Calculations on tricarbonyl(trimethylenemethane)ruthenium adsorbed on a full inhibitor layer of 1-octanethiol (bound by OctSH → C8H17S* + ½ H2; 5.6 per nm²) on pristine (100) surface of TiN (1.78 nm² supercell, gas pressure 10 Pa) with transition-state theory on r²SCAN+rVV10 (remark: not checked against measurements; with estimated vibrations) yield a log10 θ_eq of the intact molecule at 250 °C, neglecting reactions of -11.5.